First-principles data

With ωB97X-D3(BJ), we obtain for the gas-phase abstraction Ir(acac)(CO)2 + CH3 → Ir(CH3C(O)CHC(CH2)O)(CO)2 + CH4 (acac: acetylacetonate) a reacting C-H bond length in reactant 1 of 1.10 Å, a BO_Mayer(C–H) of the reacting bond in reactant 1 of 0.95, a Hirshfeld charge of Ir in the first reactant of 0.09 e and a net atomic charge on the first reactant's reaction-site C from Hirshfeld population analysis of -0.11 e.
With harmonic transition-state theory on rev-vdW-DF2, we obtain for the reaction Rh(cyclo[CCHCHCHCH])* → Rh* + cyclo[CCHCHCHCH]* on Si-terminated MnP-type RhSi(011) (axes b < a < c) (remark: this method missed its lab check on barriers; the saddle has no imaginary mode on a rigid slab) a log10(k$_f$/s⁻¹) at 200 °C of -3.7, a log10(k$_f$/s⁻¹) at 300 °C of -0.7, a log10(k$_f$/s⁻¹) at 400 °C of 1.4 and a log10 of the reverse rate constant in s⁻¹ at 300 °C, per site at unit coverages of 8.9.
With PBEsol on HSE06 geometries, we obtain for Ge incorporated on the Ti sublattice (GeTi) in anatase titania (I4$_1$/amd) (charge +1, spin 1/2, about Cs symmetry, nucleus: Ti with 6 O at 1.87 to 2.30 Å, 2.3 Å from the atom with the most spin) an isotropic hyperfine parameter a for ⁴⁷Ti of 1.34 MHz, a dipolar hyperfine constant T for ⁴⁷Ti (A∥ = a$_{iso}$ + 2T) of 0.06 MHz, a ⁴⁷Ti quadrupolar coupling constant of 20.7 MHz and an atomic spin population (Voronoi partitioning) of -0.009 electrons.
Calculations on a shorted metal-ferroelectric-metal structure of Pca2_1 Hf$_{0.5}$Zr$_{0.5}$O$_2$(001) with W(110) as top and bottom electrodes (8 cation planes thick, ordered alloy, bcc W strained to fit the film, abrupt single-domain model, polarization counted from cubic fluorite, with 1/2 F added for each outermost cation at its top interface, polarized away from the top interface, at the interface that the polarization points toward) with r²SCAN+rVV10 (remark: not checked against measurements) yield an areal density of contacts between hafnium in the film and tungsten in the electrode of 15.1 per nm², a minimum Hf(film)–W(electrode) interatomic distance d$_{min}$ of 2.84 Å and an average Hf–W contact length (Hf in the film, W in the electrode) of 3.29 Å.
With optB88-vdW//rev-vdW-DF2, we obtain for N$_2$H$_4$ adsorbed on the Mo(110) surface precovered with 5.3 × 10^14 Cl atoms/cm² (surface cell area 1.12 nm²) (remark: the same calculation in rev-vdW-DF2 missed its lab check on clean surfaces) an E$_{ads}$ (negative if bound) of -1.38 eV and an adsorption energy penalty vs. the clean surface (positive = weaker binding) of 0.33 eV.
With PBE0-D4//rev-vdW-DF2, we obtain for solid Zr(C17H33N2Si2)(Me) (C17H33N2Si2 has SMILES CC(C)(C)[N-][Si](C)(C)c1cc[c-]([Si](C)(C)[N-]C(C)(C)C)c1) (molecular crystal, space group P21/c, 4 formula units per primitive cell) (remark: the same calculation in rev-vdW-DF2 missed its lab check on differences between like compounds) a sublimation energy excluding zero-point and thermal contributions of 103.6 kJ mol⁻¹, a latent heat of sublimation at 298 K, estimated by subtracting 2RT from the static energy of 98.6 kJ mol⁻¹ and a D4 term of the sublimation energy excluding zero-point and thermal effects of 122.2 kJ mol⁻¹.
With harmonic transition-state theory on r²SCAN+rVV10//rev-vdW-DF2, we obtain for the reaction Al(N(CH3)2)(C2H5)2* → Al(N(CH3)2)(C2H5)* + C2H5* on Al/Sc-terminated Al3Sc(111) (remark: the same calculation in rev-vdW-DF2 missed its lab check on barriers) a log10(k$_f$/s⁻¹) at 200 °C of 7.8, a log10(k$_f$/s⁻¹) at 300 °C of 8.7, a log10(k$_f$/s⁻¹) at 400 °C of 9.3, a log10 of the reverse rate constant in s⁻¹ at 300 °C, per site at unit coverages of 6.1 and a log10 γ at 300 °C, γ = reaction probability per gas-surface collision of 0.0.
With r²SCAN+rVV10, we obtain for the 180° DW on (11$\bar{2}$0) in wurtzite-type Al$_{0.917}$Sc$_{0.083}$N (a-plane (armchair) inversion domain boundary, one random occupation of 240 lattice sites) a d$_{mean}$(Al) inside a domain of 1.895 Å, a d$_{mean}$(Sc) inside a domain of 2.053 Å, a d$_{mean}$(Al) at the domain wall of 1.889 Å and a d$_{mean}$(Sc) at the domain wall of 2.051 Å.
With optB88-vdW//r²SCAN+rVV10, we obtain for the reaction MoCl5 → MoCl4* + Cl* at a full inhibitor layer of butyltrihydroxysilane (bound by Si(nBu)(OH)3 → SiC4H11O3* + ½ H2; 5.4 per nm²) on bare W(110) slab (1.48 nm² supercell) (remark: not checked against measurements; from a constrained structure, not a true saddle; the inhibitors move aside, over an unknown barrier) a TS energy relative to separated reactants of 4.02 eV and an increase in TS energy caused by the inhibitor, relative to the uninhibited surface, each at its best site of 10.02 eV.
With RPBE//rev-vdW-DF2, we obtain for decomposition of surface-bound C$_2$H$_5$ to C$_2$H$_4$* and H* on Ru/Si-terminated CsCl-type RuSi (110) a forward barrier E$_a$,fwd, referenced to the adsorbed reactant of 1.06 eV.
With HSE06, we obtain for a N–O defect pair (N$_{\mathrm{i}}$–O$_{\mathrm{i}}$) in 4H-silicon carbide (P6$_3$mc) (ground-state configuration in each charge state) (remark: not checked against measurements) a (2+/+) CTL above the VBM of 0.42 eV, a pressure coefficient of the energy separation from the VBM up to the (+2/+1) level of 3 meV/GPa and a d(E$_C$ − E$_T$)/dp, +2/+1 level of 0 meV/GPa.
With scalar-relativistic Hartree-Fock, we obtain for an isolated pair of neutral S and Ir atoms (lowest electronic state found, spin-unrestricted) (remark: unlike r2SCAN's) a net number of unpaired electrons at 1.2 Å of 3 and a net number of unpaired electrons at 1.6 Å of 3.
With PBE0-D3(BJ)//ωB97X-D3(BJ), we obtain for the gas-phase dissociation Ta(NEt2)3 → Ta(NEt2)2 + NEt2 (remark: not checked against measurements) a bond strength (BDE, 0 K) of 3.52 eV.
Calculations on the gas-phase reaction ZrF4(NCMe) → ZrF4 + MeCN (NCMe: acetonitrile) with a collision-limit estimate on ωB97M(2)//PBE0-D3(BJ) (remark: not checked against measurements) yield a log10(k∞,max/s⁻¹) at 200 °C of 8.7, a log10(k∞,max/s⁻¹) at 300 °C of 10.1 and a log10(k∞,max/s⁻¹) at 400 °C of 11.1.
With r²SCAN+rVV10, we obtain for vacancy-compensated Gd-doped Pca2₁ ZrO$_2$, Gd on 6.25% of cation sites and vacancies on 1.56% of O sites ((001)-oriented film at 0% epitaxial strain, biaxial, one Zr$_{30}$Gd$_2$O$_{63}$ special quasirandom structure, uniform switching in which polar layers become spacers and vice versa) (remark: not checked against measurements) a polarization switching barrier of 22.8 meV per formula unit, an energy of the switched state referenced to the as-built state, dopants staying on the same sites of 6.4 meV per formula unit and a P$_s$ along c (ΔP/2) of 47.6 μC cm⁻².
Calculations on the band of the Si-O stretch of OH bonded to Si (mixed with the motion of the slab's own bonds; the higher in wavenumber of 2 such; 2 modes per cell) at the reacting site before the step O-H* + O-Hf(C5H5)(NMe2)2* → (O)2Hf(C5H5)(NMe2)* + HNMe2 (earlier: HfCp(NMe2)3 binds at O-H and loses NMe2 as HNMe2) on amorphous SiO$_2$ slab bearing 4.1 OH per square nanometer of surface (cell area 1.5 nm²) with PBEsol (remark: not checked against measurements; one small patch, and a learned potential made the glass; rough, from few k-points) yield an IR intensity per cell summed over both in-plane directions of 180 km/mol.
With HSE06 on r²SCAN geometries, we obtain for an O atom (neighbours Ga at 1.86 Å (which has 4 O), Ga at 1.88 Å (3 O), In at 2.15 Å (5 O); 2.36 Å from the defect) at an O vacancy (charge +1; the missing O was bonded to 2 In and 1 Ga; nearest metals Ga at 1.7 Å, In at 2.3 Å, In at 2.3 Å, Ga at 3.3 Å and Zn at 3.3 Å) in reduced-density amorphous InGaZnO$_4$ (ρ = 4.75 g cm⁻³) (remark: a learned potential made the glass; this form is never the stable one in HSE06) a spin-up minus spin-down s-electron count in the atomic PAW sphere of 0.015 electrons and an α minus β p-electron population in the atom's PAW sphere of 0.032 electrons.
Calculations on the aqueous cleavage of the Ga-N bond of [Ga(OH)3-NH2]⁻ (a cluster model of GaN in an alkali) by F⁻ (alternative path (not the lowest found) with the incoming ligand adding to the metal first, 3 extra explicit waters, 1 M etchant) with PBE0-D3(BJ)/SMD//B3LYP-D4 (remark: this method missed its lab check; continuum solvation is poor at so high a charge; the metal has fewer neighbors than in many solids, so may react far more easily than its film; the metal may hold too few waters; ωB97M-V's barriers on metals are below measured ones) yield a Δ‡G at 25 °C (greatest increase from the reactants or any preceding local minimum) of 50.1 kJ mol⁻¹.
Calculations on Al on Ta's site in Al3Ta (I4/mmm) (D022 structure) with r²SCAN + dilute-defect thermodynamics (remark: not checked against measurements) yield an effective defect formation energy E$_f$,eff from the local Arrhenius slope of concentration at 300 °C, stoichiometric compound of 2.51 eV, an effective formation energy at 300 °C with 0.2 at.% excess Al of 0.63 eV and an effective formation energy at 300 °C with 0.2 at.% excess Ta of 3.92 eV.
With r²SCAN with HSE06 band edges, we obtain for Ta incorporated on the La sublattice (TaLa) in hexagonal lanthana (under the most favourable growth conditions for the dopant, Δμ_Ta = 0 eV and Δμ_La = -1.69 eV relative to the elemental phases) (remark: not checked against measurements) a defect formation energy ΔH$_D$,q (q = -4, E$_F$ = E$_V$) of 21.44 eV and a defect formation energy at mid-gap of -0.61 eV.
With r²SCAN+rVV10, we obtain for initially bare Ru(0001), after adsorbing 11.9 S per nm² (0.76 nm² cell) (remark: a rebuilt layer, which a real surface needn't reach; from a provisional projection) a pre-modification mean ICOHP of intact back bonds to Ru for lifted surface Ru coordinated by 4 added S of -1.50 eV and an average back-bond ICOHP after modification (intact bonds to Ru only, lifted surface Ru coordinated to 4 added S) of -0.63 eV.
With r²SCAN+rVV10, we obtain for a free-standing (0001)-cut membrane of corundum-structured Ga$_2$O$_3$ (R$\bar{3}$c) comprising 8 cationic layers (5.0 x 5.0 x 13.4 Å reference cell for hkl, uncovered surfaces) (remark: not checked against measurements) a tensile (+) or compressive (−) surface stress along the cell's 4.99 Å axis of -2.99 N/m, a surface stress f$_⊥$ (perpendicular to the 4.99 Å cell edge, positive for tension) of -2.98 N/m and an absolute shear surface stress along the 4.99 Å lattice vector of 0.00 N/m.
With r²SCAN+rVV10, we obtain for the reaction Si-O + H2O → Si-OH + H-O of one molecule with one Si-O bond in Si$_{32}$C$_{16}$O$_{48}$H$_{32}$ model of organosilicate glass (SiCOH) in which one bridge in four is CH$_2$ (state: TS, site: one bond picked for low E$_{TS}$, r = 1.63 Å, attacked Si coordination: 3 O + 1 C, leaving O coordination: 2 Si at 138° to the bond) (remark: the glass is a bond-switching model; the highest of 2 saddles) a Si···O separation of the attacked centre and the leaving atom of 2.26 Å, a distance from the molecule-derived O to the attacked Si site of 1.71 Å, an O(molecule)–H(transferred) distance of 1.78 Å and an O(leaving)–H(transferred) distance of 0.98 Å.
Calculations on monoclinic (P21/c) Hf0.5Zr0.5O2 (stress-free, one quasi-random Hf16Zr16O64 cell) with r²SCAN+rVV10 yield an ε$_r$^S (static, mean) of 18.5, a smallest eigenvalue of the static ε$_r$ tensor at zero strain change of 15.1, an intermediate principal value of the clamped static dielectric tensor of 19.3 and a largest principal static relative permittivity ε^S of 21.1.
Calculations on the Sc–Fe pair (neutral atoms, isolated) (lowest electronic state found, relative to the separated-atom limit) with scalar-relativistic LDA (remark: not checked against measurements) yield an interaction potential at an internuclear distance of 0.2 Å of 10205.6 eV, an interaction potential at an internuclear distance of 0.25 Å of 6302.6 eV, an interaction potential at an internuclear distance of 0.3 Å of 4038.5 eV, an interaction potential at an internuclear distance of 0.35 Å of 2700.5 eV, an interaction potential at an internuclear distance of 0.4 Å of 1886.3 eV and an interaction potential at an internuclear distance of 0.45 Å of 1370.9 eV.
Calculations on the gas-phase dissociative ionization e⁻ + AsOCl2 → AsCl2 + O⁺ + 2 e⁻ with B2GP-PLYP-D3(BJ)//ωB97X-D3(BJ) (remark: not checked against measurements) yield a thermodynamic energy threshold E$_{thr}$ at 0 K of 16.78 eV.
With PBE0-D3(BJ)//ωB97X-D3(BJ), we obtain for the gas-phase dissociative ionization e⁻ + dmap → (CH3)2NCH2CHO + CH3⁺ + 2 e⁻ (parent molecule: 1-dimethylamino-2-propoxyl radical) (remark: not checked against measurements) a thermodynamic energy threshold E$_{thr}$ at 0 K of 10.63 eV.
With PBEsol, we obtain for rock-salt GaN with 12.5% of the cations replaced by Ca and 4.17% of the N atoms removed for charge neutrality (unstressed, disorder represented by a single Ga$_{42}$Ca$_6$N$_{46}$ quasirandom cell) (remark: not checked against measurements) a lattice constant a of 4.417 Å.
Calculations on interstitial He (He$_{\mathrm{i}}$) in rhodium metal (in the lowest-energy configuration along its migration path) with PBEsol (remark: this method missed its lab check) yield a relaxation volume of 6.8 Å3.
With HSE06 on r²SCAN+rVV10 geometries, we obtain for polar orthorhombic (Pca21) Hf0.5Zr0.5O2 with Ca on 3.12% of the cation sites and compensating vacancies on 1.56% of the O sites (clamped to the polar phase's (111) plane at +3% biaxial strain, in its own lowest orientation, one quasi-random Zr16Hf15CaO63 cell) (remark: not checked against measurements) a computed bandgap (counting any defect levels) of 5.16 eV.
With harmonic transition-state theory on rev-vdW-DF2, we obtain for the dissociation of adsorbed CH$_2$OH into adsorbed CH$_2$ and OH on the Si-terminated (112) surface of tetragonal WSi$_2$ (remark: this method missed its lab check on barriers; the surface itself rearranges) a log10 of the reverse rate constant in s⁻¹ at 300 °C, per site at unit coverages of -7.7.
Calculations on interstitial Fe (Fe$_{\mathrm{i}}$) in α-silicon nitride with r²SCAN with HSE06 band edges (remark: a lower state may be missing; such peaks were too low in GaN) yield a PL band maximum ħω_max for radiative capture of a CBM electron in charge state +2 of 3.69 eV.